Computed values

Within r²SCAN ΔSCF on r²SCAN+rVV10 geometries, a Hf atom (in C13H17Hf; bonded to 11 C, and to O of the surface) of the adsorbed product of the step O-H* + Hf(MeCp)2Me(OMe) → O-Hf(MeCp)2Me* + MeOH on hydroxylated monoclinic HfO2(-111), with 2.3 terminal OH and 2.3 bridging OH per nm² (coverage 0.76 per nm²) (remark: its lab check passed, but had no case like this; its calibration, in a metal, may not carry over; the product may have lower forms; less sure for a transition metal in a compound) is found to have a Hf 4f7/2 core-electron binding energy (CEBE) from the adsorbate-free substrate's vacuum level on a scale anchored to one measured line of 20.58 eV.